First-principles data

layered hexagonal (held flat) Al0.83Sc0.17N with Lu on 16.7% of the cation sites (stress-free, one quasi-random Al32Sc8Lu8N48 cell) was studied in LDA (remark: the same calculation in HSE06 missed its lab check), where its theoretical band gap E$_{g}$ (counting any defect levels) equals 1.46 eV. Cd-substituted Pbca Hf$_{0.5}$Zr$_{0.5}$O$_{2}$ (antipolar orthorhombic), Cd/(all cations) = 9.38%, compensating O vacancy site fraction = 4.69% (zero external stress, random alloy modelled by one Zr$_{15}$Hf$_{14}$Cd$_{3}$O$_{61}$ SQS) was studied in HSE06 on r2SCAN+rVV10 geometries (remark: not checked against measurements), where its theoretical band gap E$_{g}$ (counting any defect levels) equals 4.72 eV.